Crystal	Space group	Case	Theory	Remark	dΔE_f/dε for (001) in-plane biaxial strain (positive in tension), q = +1, εF = 0 at the VBM [meV/%]	Formation energy change per unit tensile strain under [100] uniaxial stress, q = +1, EF at the valence band maximum [meV/%]
beta-Ga2O3	C2/m	Li on Ga's site next to Zr on Ga's site, in its lowest form at each charge	r²SCAN	the supercell may bias an open shell's anisotropy; not checked against measurements	-191	-60
monoclinic hafnium(IV) oxide	-	La-Li pair (La_Hf–Li_i), lowest-energy structure taken separately for each charge	r²SCAN	the supercell may bias an open shell's anisotropy; not checked against measurements	-255	-62
monoclinic zirconium(IV) oxide	P2_1/c	Ti-vacancy pair (TiZr–VO), lowest-energy structure taken separately for each charge	HSE06	the supercell may bias an open shell's anisotropy; not checked against measurements	87	32